{"formula": "short-circuited capacitor of tetragonal P4mm PbTiO3(001) with Ir-terminated IrAl(001) electrodes", "case": "17 cation planes thick, ending in TiO2, CsCl-type IrAl strained to fit the film, abrupt single-domain model", "xc": "LDA on r2SCAN+rVV10 geometries", "remark": "not checked against measurements; the electrode is strained by up to 8.3%; carriers spilled into the film in r2SCAN+rVV10, so barriers and fields reflect a pinned band edge, not the interface", "through-thickness electric field in the film (positive along P, negative against it) [MV/cm]": -2.3}
{"formula": "a shorted capacitor of tetragonal (P4mm) BaTiO3 (001) between SrO-ended SrRuO3(001) electrodes", "case": "21 cation planes thick, ending in TiO2, cubic perovskite SrRuO3 strained to fit the film, abrupt single-domain model", "xc": "RPBE on r2SCAN+rVV10 geometries", "remark": "not checked against measurements; a band edge may be pinned at the Fermi level", "through-thickness electric field in the film (positive along P, negative against it) [MV/cm]": -2.0}
{"formula": "a shorted capacitor of wurtzite Al0.67Sc0.33N (0001) between Ti-ended TiN(111) electrodes", "case": "8 cation planes thick, ordered alloy with zigzag chains of the rarer cation, at +1% biaxial strain, rock-salt TiN strained to fit the film, abrupt single-domain model", "xc": "PBEsol on r2SCAN+rVV10 geometries", "remark": "not checked against measurements", "through-thickness electric field in the film (positive along P, negative against it) [MV/cm]": 5.4}
{"formula": "wurtzite GaN(0001) sandwiched between short-circuited Ru(0001) electrodes", "case": "8 cation planes thick, hcp Ru strained to fit the film, abrupt single-domain model", "xc": "self-consistent HSE06 on r2SCAN+rVV10 geometries", "remark": "not checked against measurements; a hybrid is unreliable in the metal", "through-thickness electric field in the film (positive along P, negative against it) [MV/cm]": 2.9}
{"formula": "Ir(001)/P4mm-BaTiO3(001)/Ir(001) junction in short circuit", "case": "16 cation planes thick, ending in TiO2 below and BaO above, fcc Ir strained to fit the film, abrupt single-domain model, polarized away from the top interface", "xc": "TASK on r2SCAN+rVV10 geometries", "remark": "not checked against measurements; carriers spilled into the film in r2SCAN+rVV10, so barriers and fields reflect a pinned band edge, not the interface", "through-thickness electric field in the film (positive along P, negative against it) [MV/cm]": -0.5}
{"formula": "Rh(001)/P4mm-PbTiO3(001)/Rh(001) junction in short circuit", "case": "17 cation planes thick, ending in TiO2, fcc Rh strained to fit the film, abrupt single-domain model", "xc": "LDA on r2SCAN+rVV10 geometries", "remark": "not checked against measurements; carriers spilled into the film in r2SCAN+rVV10, so barriers and fields reflect a pinned band edge, not the interface", "through-thickness electric field in the film (positive along P, negative against it) [MV/cm]": -2.4}
{"formula": "WSi2(110)/w-GaN(0001)/WSi2(110) heterostructure under short-circuit boundary conditions", "case": "8 cation planes thick, tetragonal WSi2 strained to fit the film, abrupt single-domain model", "xc": "RPBE on r2SCAN+rVV10 geometries", "remark": "not checked against measurements; the electrode is strained by up to 6.1%; an electrode reconstructed", "through-thickness electric field in the film (positive along P, negative against it) [MV/cm]": 4.7}
{"formula": "orthorhombic (Pca2_1) Hf0.5Zr0.5O2(111) ferroelectric capacitor with Ru(0001) electrodes at zero bias", "case": "6 cation planes thick, ordered alloy, at +2% biaxial strain, hcp Ru strained to fit the film, abrupt single-domain model, polarization counted from cubic fluorite", "xc": "r2SCAN+rVV10", "remark": "not checked against measurements", "through-thickness electric field in the film (positive along P, negative against it) [MV/cm]": 1.3}
{"formula": "parallel-plate capacitor of wurtzite-type AlN(0001) with both Ag(111) plates grounded", "case": "8 cation planes thick, fcc Ag strained to fit the film, abrupt single-domain model", "xc": "r2SCAN+rVV10", "remark": "not checked against measurements; the electrode is strained by up to 5.3%; an electrode reconstructed", "through-thickness electric field in the film (positive along P, negative against it) [MV/cm]": -7.4}
{"formula": "(0001)-oriented wurtzite Al0.75Y0.25N between short-circuited nitrogen-terminated NbN(111) electrodes", "case": "8 cation planes thick, ordered alloy with zigzag chains of the rarer cation, rock-salt NbN strained to fit the film, abrupt single-domain model", "xc": "LDA on r2SCAN+rVV10 geometries", "remark": "not checked against measurements; the electrode is strained by up to 7.4%; an electrode reconstructed", "through-thickness electric field in the film (positive along P, negative against it) [MV/cm]": -1.5}
{"formula": "short-circuited capacitor of tetragonal P4mm BaTiO3(001) with Ni-terminated NiAl(001) electrodes", "case": "16 cation planes thick, ending in TiO2 below and BaO above, CsCl-type NiAl strained to fit the film, abrupt single-domain model, polarized toward the top interface", "xc": "PBEsol on r2SCAN+rVV10 geometries", "remark": "not checked against measurements; a band edge is near the Fermi level in r2SCAN+rVV10, so carriers may spill into the film", "through-thickness electric field in the film (positive along P, negative against it) [MV/cm]": -0.1}
{"formula": "a shorted capacitor of wurtzite Al0.67Sc0.33N (0001) between Pt(111) electrodes", "case": "8 cation planes thick, ordered alloy with zigzag chains of the rarer cation, fcc Pt strained to fit the film, abrupt single-domain model, with Si in place of all the outermost cations at its top interface, polarized away from the top interface", "xc": "PBEsol on r2SCAN+rVV10 geometries", "remark": "not checked against measurements", "through-thickness electric field in the film (positive along P, negative against it) [MV/cm]": 2.0}
{"formula": "a shorted capacitor of wurtzite Ga0.67Sc0.33N (0001) between Ti-ended TiN(111) electrodes", "case": "8 cation planes thick, ordered alloy with zigzag chains of the rarer cation, rock-salt TiN strained to fit the film, single domain", "xc": "LDA on r2SCAN+rVV10 geometries", "remark": "not checked against measurements; an interface reacted", "through-thickness electric field in the film (positive along P, negative against it) [MV/cm]": -3.8}
{"formula": "orthorhombic (Pca2_1) ZrO2(001) ferroelectric capacitor with Al(111) electrodes at zero bias", "case": "8 cation planes thick, fcc Al strained to fit the film, abrupt single-domain model, polarization counted from cubic fluorite", "xc": "LDA on r2SCAN+rVV10 geometries", "remark": "not checked against measurements; the electrode is strained by up to 6.5%", "through-thickness electric field in the film (positive along P, negative against it) [MV/cm]": 0.5}
{"formula": "orthorhombic (Pca2_1) Hf0.5Zr0.5O2(001) ferroelectric capacitor with Mo(110) electrodes at zero bias", "case": "8 cation planes thick, ordered alloy, bcc Mo strained to fit the film, abrupt single-domain model, polarization counted from cubic fluorite, with 1/6 O removed for each outermost cation at its top interface, polarized away from the top interface", "xc": "r2SCAN+rVV10", "remark": "not checked against measurements", "through-thickness electric field in the film (positive along P, negative against it) [MV/cm]": -1.5}
{"formula": "wurtzite AlN(0001) sandwiched between short-circuited Ru(0001) electrodes", "case": "10 cation planes thick, hcp Ru strained to fit the film, abrupt single-domain model", "xc": "r2SCAN+rVV10", "remark": "not checked against measurements; sensitive to the k-mesh", "through-thickness electric field in the film (positive along P, negative against it) [MV/cm]": 0.8}